Computed values

formula & symmetry & case & method & remark & formation energy [eV] \\
\hline
ReO3-type tungsten trioxide & - & neutral tungsten vacancy defect, 32-atom supercell, W-rich conditions & DFT (PBE) & doubtful: it includes the strain energy of another functional's geometry & 17.96 \\
cristobalite-type boron phosphate & - & neutral phosphorus vacancy defect, 30-atom cell, chemical potentials of the pure elements & DFT (PBEsol) & doubtful & 16.39 \\
ordered AlAs$_{0.5}$Sb$_{0.5}$ & R3m & neutral antimony-on-aluminum antisite defect (next to 1 As and 3 Sb), 28-atom cell, chemical potentials of the pure elements & revPBE+D3(BJ) & doubtful: it includes the strain energy of another functional's geometry & 1.75 \\
TaMoS$_4$ & P$\bar{6}$m2 & neutral tantalum-on-molybdenum antisite defect, 24-atom cell, chemical potentials of the pure elements & optB86b-vdW & doubtful: it includes the strain energy of another functional's geometry & -0.49 \\
Pb$_3$Se$_2$Te & Immm & neutral lead vacancy defect (site 2 of 2), 30-atom cell, chemical potentials of the pure elements & DFT (PBEsol) & doubtful & 1.73 \\
WMo$_2$S$_2$Se$_4$ & - & neutral tungsten-on-selenium antisite defect (next to 1 Mo and 2 W) in a sheet, 27-atom cell, chemical potentials of the pure elements & DFT (PBE) & - & 6.15 \\
TiIrO$_4$ & Cmmm & neutral oxygen vacancy defect (next to 1 Ir and 2 Ti), 24-atom cell, chemical potentials of the pure elements & DFT (PBEsol) & - & 3.76 \\
CdZnSSe & P3m1 & neutral cadmium vacancy defect, 36-atom cell, chemical potentials of the pure elements & rSCAN & doubtful: it includes the strain energy of another functional's geometry & 3.98 \\
ordered MoS$_{1.75}$Se$_{0.25}$ & P3m1 & neutral selenium-on-molybdenum antisite defect (site 2 of 4), 48-atom cell, chemical potentials of the pure elements & PET-OMat-S+D3(BJ) (machine-learned potential) & - & 5.82 \\
ordered Sc$_{0.5}$In$_{0.5}$N & P2/m & neutral indium vacancy defect (site 1 of 2), 24-atom cell, chemical potentials of the pure elements & PET-OMat-S (machine-learned potential) & - & 4.24 \\
SnGe5N8 & F-43m & neutral Ge vacancy (6-fold site), 28-atom cell, from the pure elements & LAK & doubtful: it includes the strain energy of another functional's geometry & 7.41 \\
GeSi$_5$ & P3m1 & neutral silicon vacancy defect (site 4 of 5), 24-atom supercell, Ge-rich conditions & SCAN & doubtful: it includes the strain energy of another functional's geometry & 3.71 \\
ordered Ge$_{0.5}$Si$_{0.5}$C & R3m & neutral copper interstitial, 28-atom cell, chemical potentials of the pure elements & DFT (PBEsol) & doubtful: it includes the strain energy of another functional's geometry & 3.96 \\
Pt$_2$CuAl$_6$ & P$\bar{3}$m1 & neutral platinum-on-aluminum antisite defect (next to 6 Al, 3 Cu and 1 Pt), 36-atom cell, chemical potentials of the pure elements & DFT (r2SCAN) & doubtful & 0.02 \\
Na$_2$TaNbO$_6$ & R3 & neutral niobium vacancy defect, 40-atom cell, chemical potentials of the pure elements & RPBE & doubtful: it includes the strain energy of another functional's geometry & 15.70 \\
rhombohedral PbCdI4 & R-3m, rhombohedral & neutral I vacancy (next to 3 Cd), 24-atom cell, from the pure elements & PBE+D3 & - & 3.34 \\
ordered W$_{0.75}$Mo$_{0.25}$Si$_2$ & P2/m & neutral tungsten-on-silicon antisite defect (site 3 of 4), 24-atom cell, chemical potentials of the pure elements & MACE-MPA-0 (machine-learned potential) & - & 2.95 \\
diamond cubic Si & Fd-3m & neutral Cu interstitial, 54-atom cell, from the pure elements & MACE-MPA-0 (machine-learned potential) & - & 1.25 \\
GeSi$_2$N$_4$ & Imma & neutral nitrogen self-interstitial, 28-atom cell, chemical potentials of the pure elements & SevenNet-0 (machine-learned potential) & - & 4.39 \\
Y$_3$Si$_2$I & P$\bar{3}$m1 & neutral hydrogen interstitial, 24-atom cell, chemical potentials of the pure elements & PET-OMat-S (machine-learned potential) & - & -0.24 \\
InGa$_2$Al$_3$N$_6$ & Cm & neutral aluminum vacancy defect (site 3 of 3), 36-atom cell, chemical potentials of the pure elements & DFT (r2SCAN) & - & 9.41 \\
indium oxide & Pbca & neutral indium vacancy defect (site 1 of 2), 40-atom supercell, O-rich conditions & r2SCAN+rVV10 & doubtful: it includes the strain energy of another functional's geometry & 4.97 \\
HfZr3O8 & I-42m & neutral O vacancy (next to 1 Hf and 1 Zr), 24-atom cell, from the pure elements & DFT (PBEsol) & - & 6.11 \\
BaPd$_2$As$_2$ & P2/m & neutral palladium vacancy defect, 30-atom cell, chemical potentials of the pure elements & DFT (PBE) & doubtful: it includes the strain energy of another functional's geometry & 0.56 \\